First-principles data

Ir substituting for one Si atom at a depth of 2.8 Å in Si/Ti-terminated C54-TiSi2(131), lattice parameters a < b < c, Ir moves off the lattice site on relaxation / RPBE on rescaled rev-vdW-DF2 geometries (remark: the same calculation in rev-vdW-DF2 missed its lab check on pure metals) / substitution energy (Ir taken from solid Ir, Si returned to solid Si) 0.23 eV / segregation energy (from the like site 4.6 Å deep, negative if this site is favored) -0.68 eV
Si substituting for one Ni atom 5.2 Å beneath the (100) surface of ferromagnetic Ni / RPBE on rescaled rev-vdW-DF2 geometries (remark: the same calculation in rev-vdW-DF2 missed its lab check on pure metals) / substitution energy (Si taken from solid Si, Ni returned to ferromagnetic solid Ni) -1.50 eV
substitutional S on one Si site 0.4 Å below the Si-terminated ZrSi2(021) surface, axes c < a < b / r²SCAN+rVV10 on rescaled rev-vdW-DF2 geometries (remark: the same calculation in rev-vdW-DF2 missed its lab check on pure metals) / substitution energy (S taken from gaseous H2S minus H2, Si returned to solid Si) -1.71 eV / segregation energy (from the like site 5.3 Å deep, negative if this site is favored) -1.69 eV
substitutional Ge at the Si site 5.0 Å below the Si/Ti-terminated TiSi(210) surface, lattice parameters b < c < a / rev-vdW-DF2 (remark: this method missed its lab check on pure metals) / substitution energy (Ge taken from solid Ge, Si returned to solid Si) 0.37 eV
one Ir atom filling a single Mo vacancy 2.4 Å beneath the Si-terminated (110) facet of Mo3Si / r²SCAN+rVV10 on rescaled rev-vdW-DF2 geometries (remark: the same calculation in rev-vdW-DF2 missed its lab check on pure metals) / substitution energy (Ir taken from solid Ir, Mo returned to solid Mo) 0.42 eV / segregation energy (from the like site 4.1 Å deep, negative if this site is favored) -0.32 eV
Pd substituting for Ru in amorphous Ru37Ta37N26, site-averaged / PBEsol on r²SCAN geometries (remark: not checked against measurements; a learned potential made the glass; only 2 sites gave a value) / substitution energy (against bulk Pd and bulk Ru) 0.02 eV
substitutional H at the Al site 4.3 Å below the Al/Rh-terminated RhAl(110) surface, H at the side of the vacancy, vacancy formation included / r²SCAN+rVV10 on rescaled rev-vdW-DF2 geometries (remark: the same calculation in rev-vdW-DF2 missed its lab check on pure metals) / substitution energy (H taken from gaseous ½ H2, Al returned to solid Al) 2.99 eV
substitutional Hf at the Co site 3.8 Å below the Co/Si-terminated CoSi2(110) surface, Hf does not stay on-site when relaxed / r²SCAN+rVV10 on rescaled rev-vdW-DF2 geometries (remark: the same calculation in rev-vdW-DF2 missed its lab check on pure metals) / substitution energy (Hf taken from solid Hf, Co returned to ferromagnetic solid Co) 2.24 eV
Sc substituting for one Rh atom at a depth of 4.0 Å in Rh(110) / BEEF-vdW on rescaled rev-vdW-DF2 geometries (remark: the same calculation in rev-vdW-DF2 missed its lab check on pure metals) / substitution energy (Sc taken from solid Sc, Rh returned to solid Rh) -2.32 eV
Ir in place of one Co atom 4.1 Å below the Al/Co-terminated CoAl(110) surface / rev-vdW-DF2 (remark: this method missed its lab check on pure metals) / substitution energy (Ir taken from solid Ir, Co returned to ferromagnetic solid Co) -0.57 eV
Zr in place of one Ti atom 1.1 Å below the Si/Ti-terminated Ti5Si3(0001) surface / r²SCAN+rVV10 on rescaled rev-vdW-DF2 geometries (remark: the same calculation in rev-vdW-DF2 missed its lab check on pure metals; the slab may have a lower magnetic state) / substitution energy (Zr taken from solid Zr, Ti returned to solid Ti) 0.31 eV / segregation energy (from the like site 3.8 Å deep, negative if this site is favored) -0.43 eV
hexagonal MoSi2(10-11) surface (Si-terminated) containing one Nb-on-Mo point defect at a depth of 4.6 Å / BEEF-vdW on rescaled rev-vdW-DF2 geometries (remark: the same calculation in rev-vdW-DF2 missed its lab check on pure metals) / substitution energy (Nb taken from solid Nb, Mo returned to solid Mo) -0.13 eV